With optB88-vdW, we obtain for RhMnFe2La2Si4 (C222, #21) a D(E) averaged from about 0.4 eV below to about 0.4 eV above E_F of 0.749 states/eV per atom, an electron spin polarization in an energy window around E_F of -8.00 % and a largest atomic spin magnetic moment of 0.519 Bohr magnetons.

Calculations on Cr3Si-type PtNb3 with vdW-DF-cx yield a D(E) averaged from about 0.4 eV below to about 0.4 eV above E_F of 1.100 states/eV per atom.

Calculations on MoHfN2 (P312, #149) with DFT (LDA) yield a D(E) averaged from about 0.4 eV below to about 0.4 eV above E_F of 0.322 states/eV per atom.

With TM, we obtain for Si2GeC (P-4m2, #115) a D(E) averaged from about 0.4 eV below to about 0.4 eV above E_F of 0.191 states/eV per atom.